Task: estimate the PBEsol result for Cu16RuCo (C2/m).
Answer: total magnetic moment per atom 0.1 μ_B/atom

Task: estimate the PBEsol+SOC result for a nanosheet of CrInS3 (Cmc21) (1 ML).
Answer: total magnetic moment per atom 0.6 μ_B/atom

Task: estimate the HSEsol result for InCoIrHf(110) surface (F-43m) (slab thickness = 9.0 Å).
Answer: total magnetic moment per atom 0.3 μ_B/atom

Task: estimate the AM05 result for the (100) surface of Ba2NiB2O6 (C2/m) (12.3 Å film).
Answer: total magnetic moment per atom 0.2 μ_B/atom